## Ba$_2$HgThS$_5$ (Cmc2$_1$)
r²SCAN+rVV10 results
field gradient Vzz (Th): 14.8 ×10²¹ V/m²
field gradient's asymmetry (Th): 0.45
quadrupole coupling size (Th): 1115 MHz
highest NQR line (Th): 322 MHz

## FePd$_4$Cu$_3$ (C2/m)
r2SCAN results
field gradient Vzz (Fe): 4.86 ×10²¹ V/m²
field gradient's asymmetry (Fe): 0.64

## InHf$_3$N$_2$ (P6$_3$/mmc)
r2SCAN results
field gradient Vzz (In): -21.1 ×10²¹ V/m²
field gradient's asymmetry (In): 0.00
quadrupole coupling size (In): 393 MHz
highest NQR line (In): 65.5 MHz
field gradient Vzz (N): -0.32 ×10²¹ V/m²
field gradient's asymmetry (N): 0.00

## C16H12I2N4 (P21/c)
r²SCAN+rVV10 results
field gradient Vzz (I): 111 ×10²¹ V/m²
field gradient's asymmetry (I): 0.07
quadrupole coupling size (I): 1847 MHz
highest NQR line (I): 554 MHz

## AgScTe$_2$ (P-4m2)
r²SCAN+rVV10 results
field gradient Vzz (Ag): 1.79 ×10²¹ V/m²
field gradient's asymmetry (Ag): 0.00
field gradient Vzz (Sc): 1.36 ×10²¹ V/m²
field gradient's asymmetry (Sc): 0.00
quadrupole coupling size (Sc): 7.24 MHz
highest NQR line (Sc): 1.55 MHz

## chromium vanadate (C2/m)
r²SCAN+U results
field gradient Vzz (Cr): 2.14 ×10²¹ V/m²
field gradient's asymmetry (Cr): 0.74
quadrupole coupling size (Cr): 7.77 MHz
highest NQR line (Cr): 4.22 MHz
field gradient Vzz (V): -3.41 ×10²¹ V/m²
field gradient's asymmetry (V): 0.02

## Zr$_2$Zn$_3$Ga$_3$ (Pmmm)
r2SCAN results
field gradient Vzz (Zr): 0.51 ×10²¹ V/m²
field gradient's asymmetry (Zr): 0.93
quadrupole coupling size (Zr): 2.17 MHz
highest NQR line (Zr): 0.581 MHz

## Y$_5$Sc$_2$ (C2/c)
r2SCAN results
field gradient Vzz (Sc): 0.38 ×10²¹ V/m²
field gradient's asymmetry (Sc): 0.43
quadrupole coupling size (Sc): 2.03 MHz
highest NQR line (Sc): 0.427 MHz

## Ca$_2$Cu$_5$Zn$_4$ (Fmmm)
r2SCAN results
field gradient Vzz (Ca): 2.25 ×10²¹ V/m²
field gradient's asymmetry (Ca): 0.39
quadrupole coupling size (Ca): 2.22 MHz
highest NQR line (Ca): 0.469 MHz
field gradient Vzz (Zn): -4.62 ×10²¹ V/m²
field gradient's asymmetry (Zn): 0.35

## Pt$_2$PdSb (P4/mmm)
r2SCAN results
field gradient Vzz (Pd): -10.8 ×10²¹ V/m²
field gradient's asymmetry (Pd): 0.00
quadrupole coupling size (Pd): 173 MHz
highest NQR line (Pd): 51.8 MHz
field gradient Vzz (Sb): -1.51 ×10²¹ V/m²
field gradient's asymmetry (Sb): 0.00

## LaAlTeO$_6$ (P-31c)
r2SCAN results
field gradient Vzz (La): -12.6 ×10²¹ V/m²
field gradient's asymmetry (La): 0.00
quadrupole coupling size (La): 62.6 MHz
highest NQR line (La): 13.4 MHz
field gradient Vzz (Al): 0.32 ×10²¹ V/m²
field gradient's asymmetry (Al): 0.00

## Cu$_3$HfTe$_4$ (P-43m)
r²SCAN+rVV10 results
field gradient Vzz (Cu): -0.81 ×10²¹ V/m²
field gradient's asymmetry (Cu): 0.00
quadrupole coupling size (Cu): 4.32 MHz
highest NQR line (Cu): 2.16 MHz
field gradient Vzz (Hf): 0.00 ×10²¹ V/m²
field gradient Vzz (Te): -20.1 ×10²¹ V/m²

## LaRu$_2$In$_2$B (P4/mmm)
r2SCAN results
field gradient Vzz (B): 1.78 ×10²¹ V/m²
field gradient's asymmetry (B): 0.00
quadrupole coupling size (B): 1.75 MHz
highest NQR line (B): 0.873 MHz

## Sr$_2$YbCu$_2$O$_4$Cl$_2$ (I4/mmm)
r²SCAN+U results
field gradient Vzz (Sr): 0.16 ×10²¹ V/m²
field gradient's asymmetry (Sr): 0.28
quadrupole coupling size (Sr): 1.20 MHz
highest NQR line (Sr): 0.199 MHz
field gradient Vzz (Cu): 3.55 ×10²¹ V/m²
field gradient's asymmetry (Cu): 0.04

## FrOsF6 (R-3m)
r2SCAN results
field gradient Vzz (Fr): 7.84 ×10²¹ V/m²
field gradient's asymmetry (Fr): 0.00
field gradient Vzz (F): 13.7 ×10²¹ V/m²
field gradient's asymmetry (F): 0.06

## Li$_7$N$_2$H (R-3m)
r2SCAN results
field gradient Vzz (N): 1.08 ×10²¹ V/m²
field gradient's asymmetry (N): 0.00
quadrupole coupling size (N): 0.534 MHz
highest NQR line (N): 0.400 MHz
field gradient Vzz (H): -0.074 ×10²¹ V/m²
field gradient's asymmetry (H): 0.00

## YNi$_5$Al$_7$ (Imm2)
r2SCAN results
field gradient Vzz (Y): 1.84 ×10²¹ V/m²
field gradient's asymmetry (Y): 0.80

## Li$_4$Tb$_3$BiS$_8$ (R-3m)
r2SCAN results
field gradient Vzz (Bi): -1.66 ×10²¹ V/m²
field gradient's asymmetry (Bi): 0.00
quadrupole coupling size (Bi): 17.0 MHz
highest NQR line (Bi): 2.83 MHz

## CsUI$_6$ (R-3)
r²SCAN+U results
field gradient Vzz (Cs): -2.41 ×10²¹ V/m²
field gradient's asymmetry (Cs): 0.01
quadrupole coupling size (Cs): 0.200 MHz
highest NQR line (Cs): 0.043 MHz
field gradient Vzz (I): 19.7 ×10²¹ V/m²
field gradient's asymmetry (I): 0.24

## Rh$_2$SnBi (Pmc2$_1$)
r2SCAN results
field gradient Vzz (Sn): 12.8 ×10²¹ V/m²
field gradient's asymmetry (Sn): 0.56
field gradient Vzz (Bi): 20.9 ×10²¹ V/m²
field gradient's asymmetry (Bi): 0.84
quadrupole coupling size (Bi): 213 MHz
highest NQR line (Bi): 33.3 MHz

## GdAg$_2$ (I4/mmm)
r2SCAN results
field gradient Vzz (Gd): 0.22 ×10²¹ V/m²
field gradient's asymmetry (Gd): 0.30
quadrupole coupling size (Gd): 6.67 MHz
highest NQR line (Gd): 3.39 MHz
field gradient Vzz (Ag): -1.56 ×10²¹ V/m²
field gradient's asymmetry (Ag): 0.17

## ordered TiPdCuGa$_{0.5}$Al$_{0.5}$ (P-4m2)
r2SCAN results
field gradient Vzz (Pd): 0.67 ×10²¹ V/m²
field gradient's asymmetry (Pd): 0.92
quadrupole coupling size (Pd): 10.8 MHz
highest NQR line (Pd): 2.88 MHz
field gradient Vzz (Cu): -0.25 ×10²¹ V/m²
field gradient's asymmetry (Cu): 0.50

## VFe$_2$Co (P4/mmm)
r2SCAN results
field gradient Vzz (V): 0.14 ×10²¹ V/m²
field gradient's asymmetry (V): 0.00
quadrupole coupling size (V): 0.179 MHz
highest NQR line (V): 0.038 MHz
field gradient Vzz (Fe): -1.16 ×10²¹ V/m²
field gradient's asymmetry (Fe): 0.63

## KSn(SO$_4$)F (P-1)
r2SCAN results
field gradient Vzz (S): -1.69 ×10²¹ V/m²
field gradient's asymmetry (S): 0.74
quadrupole coupling size (S): 2.83 MHz
highest NQR line (S): 1.54 MHz
field gradient Vzz (F): 7.83 ×10²¹ V/m²
field gradient's asymmetry (F): 0.10